With r2SCAN+rVV10, we obtain for GaO14P4V (001) (space group P21) a semilocal ionisation energy of 9.23 eV and a semilocal electron affinity of 7.76 eV.

With r2SCAN+rVV10, we obtain for Ba2O7Sr2 (010) (space group Pmma) (remark: from the mean of two faces 0.8 eV apart) a semilocal ionisation energy of 3.60 eV and a semilocal electron affinity of 0.32 eV.

Calculations on CdGeHgS4 (101) (space group I-4) with r2SCAN+rVV10 yield a semilocal ionisation energy of 6.68 eV and a semilocal electron affinity of 4.65 eV.

With r2SCAN, we obtain for Ba3CaO9Sr (001) (space group P4/nmm) a semilocal ionisation energy of 4.65 eV and a semilocal electron affinity of 1.75 eV.